Calculated properties

## gas-phase dissociative electron attachment e⁻ + AlBr3(PMe3) → AlBr2(PMe3)⁻ + Br
CCSD(T)//ωB97X-D3(BJ) results
remark: not checked against measurements
thermochemical threshold energy at 0 K: 2.95 eV

## gas-phase dissociative electron attachment e⁻ + SeH(NHtBu) → Se(NHtBu) + H⁻
r2SCAN-D4//ωB97X-D3(BJ) results
remark: not checked against measurements
thermochemical threshold energy at 0 K: 1.95 eV

## gas-phase dissociative ionization e⁻ + PMe2(SiMe3) → PMe(SiMe3) + CH3⁺ + 2 e⁻
r2SCAN-D4//ωB97X-D3(BJ) results
remark: not checked against measurements
thermochemical threshold energy at 0 K: 12.91 eV

## reaction Fe(C$_{6}$H$_{6}$)(C$_{4}$H$_{6}$)(g) + e⁻ → Fe(C$_{4}$H$_{6}$)⁻(g) + C$_{6}$H$_{6}$(g), ligand: butadiene
ωB97M-V//ωB97X-D3(BJ) results
remark: not checked against measurements; the double hybrid and the other functionals disagree; a ground state's spin is unsure; spin-contaminated
thermochemical threshold energy at 0 K: 1.04 eV

## gas-phase dissociative ionization e⁻ + La(NH2)(OiPr)2 → La(OiPr)2⁺ + NH2 + 2 e⁻
PBE0-D3(BJ)//ωB97X-D3(BJ) results
remark: not checked against measurements
thermochemical threshold energy at 0 K: 8.41 eV

## the gas-phase dissociative electron attachment e⁻ + NiCl2(OMe2) → NiCl2⁻ + Me2O
CCSD(T)//ωB97X-D3(BJ) results
remark: not checked against measurements
thermochemical threshold energy at 0 K: -2.05 eV

## gas-phase dissociative electron attachment e⁻ + CrCpF → CrF⁻ + Cp
B2GP-PLYP-D3(BJ)//ωB97X-D3(BJ) results
remark: not checked against measurements
thermochemical threshold energy at 0 K: 2.42 eV

## the gas-phase dissociative ionization e⁻ + NiMe2(cod) → NiMe(cod) + CH3⁺ + 2 e⁻, cod: 1,5-cyclooctadiene
r2SCAN-D4//ωB97X-D3(BJ) results
remark: not checked against measurements
thermochemical threshold energy at 0 K: 12.16 eV

## gas-phase dissociative electron attachment e⁻ + NbCl4(OSiMe3) → NbCl3(OSiMe3) + Cl⁻
PBE0-D3(BJ)//ωB97X-D3(BJ) results
remark: not checked against measurements
thermochemical threshold energy at 0 K: -0.31 eV

## gas-phase dissociative ionization e⁻ + ZrH(iPr)3 → ZrH(iPr)2⁺ (rearranged) + iPr + 2 e⁻
B2GP-PLYP-D3(BJ)//ωB97X-D3(BJ) results
remark: not checked against measurements
thermochemical threshold energy at 0 K: 7.97 eV

## gas-phase dissociative ionization e⁻ + Zr(OMe)3(OSiMe3) → Zr(OMe)3⁺ + OSiMe3 + 2 e⁻
r2SCAN-D4//ωB97X-D3(BJ) results
remark: not checked against measurements
thermochemical threshold energy at 0 K: 11.32 eV

## the gas-phase dissociative electron attachment e⁻ + MoO2(NH2)(iPr-amd) → MoO2(NH2) + iPr-amd⁻, iPr-amd: N,N'-diisopropylacetamidinato
B2GP-PLYP-D3(BJ)//ωB97X-D3(BJ) results
remark: not checked against measurements
thermochemical threshold energy at 0 K: 2.20 eV